Calculated properties

Calculations on the etch step (*O)2SiF2 + H(g) → (*O)SiF2• + *OH (H• breaking the Si-O back bond, from the O side; once the site has reacted with 1 HF) on amorphous SiO2 with a surface OH density of 4.1 nm⁻² (cleaving the 1.61 Å bond of one Si at the site, initially bound to F (1.57, 1.58 Å) and O (1.60, 1.61 Å), 1.45 nm² slab cell) with transition-state theory on HSE06-D3(BJ)//r2SCAN+rVV10 with a CCSD(T) cluster correction (remark: this method missed its lab check on barriers; a lower path may exist; one patch of a glass that a learned potential made; one site of one small amorphous model; semilocal DFT tends to lower or remove radicals' barriers; the surface is metastable, as it has a lower form) yield a log10(r/s⁻¹) for barrier crossing per vacant site from the gas at 1 Torr and 25 °C of -25.7, a log10(r/s⁻¹) for barrier crossing per vacant site from the gas at 1 Torr and 250 °C of -12.5 and a log10(r/s⁻¹) for barrier crossing per vacant site from the gas at 1 Torr and 600 °C of -5.5.

With transition-state theory on r2SCAN+rVV10, we obtain for the etch step (*Ge)(*Si)(*SiF)SiF + HF(g) → (*Ge)(*SiF)SiF2 + *SiH (HF breaking the Si-Si back bond; Ge in place of one of the site's Si neighbours) on Si(100)-2×1 with the dangling bond of every dimer atom saturated by one F (cell area 1.18 nm²) (remark: this method missed its lab check on barriers) a log10(r/s⁻¹) for barrier crossing per vacant site from the gas at 1 Torr and 25 °C of -15.0, a log10(r/s⁻¹) for barrier crossing per vacant site from the gas at 1 Torr and 250 °C of -7.3, a log10(r/s⁻¹) for barrier crossing per vacant site from the gas at 1 Torr and 600 °C of -3.1, a common logarithm of the rate coefficient in s⁻¹ for crossing the barrier from the adsorbed state at 25 °C of -12.4, a common logarithm of the rate coefficient in s⁻¹ for crossing the barrier from the adsorbed state at 250 °C of -1.9 and a common logarithm of the rate coefficient in s⁻¹ for crossing the barrier from the adsorbed state at 600 °C of 3.7.